First-principles data

compound, space group, system, method, remark, result, expt.
trigonal AlLaSi2, P-3m1, -, r2SCAN+SOC, -, DOS near EF (about ±0.2 eV) 0.290 states/eV per atom, -
monoclinic Ti5HfN4O6, Cm, "Ge replacing Ti (GeTi) (site 2 of 5), 1 in 15", HSE06, -, calculated largest eigenvalue gap in the neighborhood of the Fermi level 3.044 eV; calculated HOMO-LUMO energy gap ΔEHL 3.044 eV, -
LaAsTe, Pnma, -, PBEsol, doubtful: the gap is so narrow that the bands may be crossed or inverted, calculated electronic band gap 0.1 eV, -
BiAsSe3, R3m, "sheet, 1 layer", r2SCAN, -, ionization potential 5.9 eV, -
NiCu3, Pmmn, "(001) surface, 8.6 Å film", LDA, -, calculated electronic band gap 0.0 eV, "bulk Cu0.75Ni0.25 (alloy, Fm-3m): band gap 0 eV (metallic, no gap)"
trigonal SnPb2Se2Te, P-3m1, "neutral missing Pb atom (VPb), 24-atom cell, from the pure elements", PBEsol, -, formation energy 1.4 eV, -
CuAu3Ag6, C2, -, EAM (force field), -, average volume per atom 16 A^3/atom, -
tetragonal NaK2SbO4, I-4, "neutral missing Sb atom (VSb), 32-atom cell, from the pure elements", r2SCAN+D3(BJ), -, formation energy 11.7 eV, -